Calculated properties

Calculations on Ir6YLuB2C2 in #187 with PBE (remark: doubtful: the cell and its end members may not have kept one structure) yield an enthalpy of mixing ΔH_mix from the P6/mmm end members LuYIr6B4 and LuYIr6C4 of -6.115 meV/atom.